First-principles data

Calculations on Mn2OsAl3 [P4/mmm] with DFT-PBEsol yield a magnetic moment of 0.71 μB per atom. Calculations on orthorhombic NbTi3C4 [Cmmm] with LAK yield a volume of 10.7 Å³ per atom. Calculations on MgCdZn4Te6 [Pmm2] with DFT (r2SCAN) (remark: without LO-TO splitting) yield a highest zone-center phonon of 295 cm⁻¹. Calculations on LaIr2Al2 [I4/mmm] (on the lattice of LaIr2Ga2) with hybrid DFT (HSE06) yield a density of states within about 0.2 eV of the Fermi level of 0.428 states/eV per atom. Calculations on orthorhombic Ti2WAl5 [Pmm2] with MACE-MPA-0 (machine-learned potential) (remark: without LO-TO splitting) yield a highest zone-center phonon of 354 cm⁻¹. With DFT (r2SCAN), we obtain for Sr2PdPt [R3m] a formation energy of -0.64 eV per atom. Calculations on rhombohedral Sc3Al2AgSe8 [R3m] with DFT-PBEsol yield a transverse speed of sound in a polycrystal of 2.107 km/s and an elastic Debye temperature of 247.4 K. With revTPSS, we obtain for L10 CoPt (under uniaxial strain of -1% in the [001] direction) a theoretical band gap of 0.00 eV. In the lab, unstrained CoPt (phase not stated) shows a band gap of 0 eV (metallic, no gap).